Mg2ZnO3 (P-3m1), +0.8% uniaxial strain along [0001] | DFT (PBEsol) (remark: without LO-TO splitting) | highest optical phonon frequency at Γ 608 cm-1
Fe3PdPtNi (P3m1) | MACE-MPA-0 (machine-learned potential) (remark: without LO-TO splitting) | highest optical phonon frequency at Γ 252 cm-1